- SiH2I on Ni-terminated δ-Ni2Si(100) (b < a < c setting) with 2.9 CH2CHCH2 nm⁻² preadsorbed, surface cell area 1.05 nm²: RPBE//rev-vdW-DF2 (remark: the same calculation in rev-vdW-DF2 missed its lab check on clean surfaces; a pose with a barely broken bond is lower; an adsorbed state may be short-lived) adsorption energy difference from the bare surface (positive if weaker) 1.51 eV
- CH3CH2I on acac-precovered Rh(111) (1.9 acac/nm²), 1.57 nm² cell, acac: acetylacetonate: optB88-vdW//rev-vdW-DF2 (remark: the same calculation in rev-vdW-DF2 missed its lab check on clean surfaces; the clean surface's cell may differ in width) adsorption energy difference from the bare surface (positive if weaker) 0.09 eV
- Ir(C2H4)2(acetylacetonate) adsorbed on the Ir(211) surface pre-covered by 7.7 NH species per nm², 1.82 nm² cell, acac: acetylacetonate: optB88-vdW//rev-vdW-DF2 (remark: the same calculation in rev-vdW-DF2 missed its lab check on clean surfaces; it may split as it lands; it binds differently on the clean surface) adsorption energy difference from the bare surface (positive if weaker) 1.42 eV
- MoCl4 adsorbed on Mo(321) precovered with 5.4 Si per nm², 1.11 nm² cell: rev-vdW-DF2 (remark: this method missed its lab check on clean surfaces; it may split as it lands; an adsorbed state may be short-lived) adsorption energy difference from the bare surface (positive if weaker) 2.15 eV
- Ru/Si-terminated CsCl-type RuSi(110) precovered with 7.2 Cl per nm², with SiH3SiHSiH3 adsorbed, surface cell area 0.97 nm²: RPBE//rev-vdW-DF2 (remark: the same calculation in rev-vdW-DF2 missed its lab check on clean surfaces; the surface itself rearranges; the layer rearranges into a higher form than its reference, and a lower one may exist; an adsorbate has partly split; an adsorbed state may be short-lived; a bond is so stretched that an adsorbate may be little more than its pieces; the clean surface was searched harder than the layer) adsorption energy difference from the bare surface (positive if weaker) 1.62 eV
- ScBr3 on the Al/Sc-terminated (111) surface of Al3Sc at an initial C2H5 coverage of 5.2 nm⁻², surface cell area 1.16 nm²: optB88-vdW//rev-vdW-DF2 (remark: the same calculation in rev-vdW-DF2 missed its lab check on clean surfaces; it binds differently on the clean surface) adsorption energy difference from the bare surface (positive if weaker) 1.78 eV
- Ru(cyclo[CH2CHCHCHCHCH]) on O-precovered Ru(10-15) (11.8 O atoms/nm²), surface cell area 1.35 nm²: optB88-vdW//rev-vdW-DF2 (remark: the same calculation in rev-vdW-DF2 missed its lab check on clean surfaces; the layer rearranges into a higher form than its reference, and a lower one may exist; an adsorbate's ring lies on the surface, and has nearly left its metal; the search may have missed a lower arrangement of the layer; it binds differently on the clean surface) adsorption energy difference from the bare surface (positive if weaker) 1.43 eV
- AlH(CH3) adsorbed on Al/Rh-terminated RhAl(110) precovered with 15.8 Al per nm², 1.01 nm² cell: r2SCAN+rVV10//rev-vdW-DF2 (remark: the same calculation in rev-vdW-DF2 missed its lab check on clean surfaces; the surface itself rearranges; an adsorbed state may be short-lived; a bond is so stretched that an adsorbate may be little more than its pieces; the clean surface was searched harder than the layer) adsorption energy difference from the bare surface (positive if weaker) 1.80 eV